Within PBEsol, emplectite BiCuS₂ (100) (film 12.3 angstroms in thickness) is found to have a mean NN distance of 2.360 Å, a geometric slab thickness excluding atomic radii of 10.98 Å and a shortest interatomic distance of 2.218 Å.
The (001) surface of monoclinic InGaO3 (C2/m) (11.8 Å film) was studied in PBEsol, where its mean NN distance equals 1.895 Å, its geometric slab thickness excluding atomic radii equals 10.84 Å and its shortest interatomic distance equals 1.817 Å.
Within PBEsol, Ta₂ZrC₃ (001) (I4/mmm) (film 13.5 angstroms in thickness) is found to have a mean NN distance of 2.192 Å, a geometric slab thickness excluding atomic radii of 11.40 Å and a shortest interatomic distance of 2.093 Å.
A 2D sheet of W₂Se₃S (Cm) (layer count 1) was studied in PBE+D3(BJ), where its mean NN distance equals 2.471 Å, its vertical distance between the top and bottom atoms equals 3.453 Å, its unit cell dimension a equals 6.501 Å and its b equals 11.26 Å.
chalcopyrite ZnGeAs₂ (110) (I-42d) (film 8.1 angstroms in thickness) was studied in PBE, where its mean NN distance equals 2.440 Å, its geometric slab thickness excluding atomic radii equals 6.841 Å and its shortest interatomic distance equals 2.373 Å.
Within PBE, the (11-20) surface of Ga3Al2P4As (R3m) (7.9 Å film) is found to have a mean NN distance of 2.366 Å, a geometric slab thickness excluding atomic radii of 6.673 Å and a shortest interatomic distance of 2.343 Å.
Within PBEsol, NiPd₂IrSi₂ (11-20) (P3m1) (film 5.9 angstroms in thickness) is found to have a mean NN distance of 2.347 Å, a geometric slab thickness excluding atomic radii of 4.177 Å and a shortest interatomic distance of 2.300 Å.
Within PBEsol, α-cristobalite SiO₂ (001) (film 5.2 angstroms in thickness) is found to have a mean NN distance of 1.582 Å and a shortest interatomic distance of 1.531 Å.
Within PBEsol, Mo₂GeSi₃ (010) (Amm2) (film 9.1 angstroms in thickness) is found to have a mean NN distance of 2.540 Å, a geometric slab thickness excluding atomic radii of 7.163 Å and a shortest interatomic distance of 2.495 Å.
Al₂Ni (010) (P2₁/m) (film 7.0 angstroms in thickness) was studied in PBE, where its mean NN distance equals 2.388 Å, its geometric slab thickness excluding atomic radii equals 5.755 Å and its shortest interatomic distance equals 2.334 Å.
Within PBEsol, TiZrO₄ (001) (P2₁) (film 15.2 angstroms in thickness) is found to have a mean NN distance of 1.969 Å, a geometric slab thickness excluding atomic radii of 14.37 Å and a shortest interatomic distance of 1.874 Å.
TaHfSi (110) (Fmmm) (film 4.5 angstroms in thickness) was studied in PBE, where its mean NN distance equals 2.660 Å, its geometric slab thickness excluding atomic radii equals 2.995 Å and its shortest interatomic distance equals 2.623 Å.